Compound	Space group	Case	Method	Remark	Result
triclinic In3Ga3As4Sb2	P1	neutral gallium-on-arsenic antisite (site 4 of 4), 24-atom cell, from the pure elements	PBEsol	-	E_form 1.59 eV
BaSe	I4/mmm	neutral Ba vacancy, under -0.75% of biaxial strain in the (001) plane, 32-atom cell	PBEsol	doubtful	M_tot per cell 0.250 μB; maximum local spin moment 0.026 μB